Computed values

BN [Fmm2], 2D form, 2 layers by rev-vdW-DF2 → energy of cleavage 0.4 J m-2
TaSe2 [P63/mmc], 2D form, 2 layers by PBE+D3(BJ) → energy of cleavage 0.6 J m-2
SnSSe [Pm], 2D form, 1 layer by PBE+D3(BJ) → energy of cleavage 0.3 J m-2
Mo3S4SeTe [Cm], 2D form, 3 layers by r2SCAN+D3(BJ) → energy of cleavage 0.5 J m-2